DFT results

compound & symmetry & case & functional & remark & result \\
\hline
zinc-blende GaAs & F-43m & Be on Ga's site next to O on As's site, charge -1, spin 1/2, about Cs symmetry, nucleus: As with 4 Ga at 2.46 Å, 6.21 Å from the atom with the most spin, mean of 2 alike & PBEsol on HSE06 geometries & this charge is never the stable one; rough, as it's sensitive to the k-mesh; the sign means little, as η is near 1 & arsenic-75 quadrupolar coupling constant C$_{Q}$ -7.64 MHz \\
zinc-blende GaP & F-43m & As on Ga's site, charge -1, spin 1/2, about C3v symmetry, nucleus: As with 3 P at 2.40 to 2.42 Å, part of the defect and with the most spin & HSE06 & - & arsenic-75 quadrupolar coupling constant C$_{Q}$ -218 MHz; EFG asymmetry (V$_{xx}$ − V$_{yy}$)/V$_{zz}$ 0.00; Voronoi atomic spin population ρ 0.306 electrons; integrated s spin density inside the atomic PAW sphere 0.069 electrons; atomic p spin population ρ$_{p}$ (PAW sphere) 0.135 electrons; d-projected spin magnetization within the atom's PAW sphere 0.002 electrons \\
diamond (C) & - & As$_{\mathrm{C}}$-Be$_{\mathrm{C}}$, charge 0, spin 1/2, about C3v symmetry, nucleus: As with 3 C at 1.80 Å and 1 Be at 1.89 Å, part of the defect and with the most spin & HSE06 & - & arsenic-75 quadrupolar coupling constant C$_{Q}$ -73.4 MHz; EFG asymmetry (V$_{xx}$ − V$_{yy}$)/V$_{zz}$ 0.00; Voronoi atomic spin population ρ 0.230 electrons; integrated s spin density inside the atomic PAW sphere 0.067 electrons; atomic p spin population ρ$_{p}$ (PAW sphere) 0.173 electrons; d-projected spin magnetization within the atom's PAW sphere -0.003 electrons \\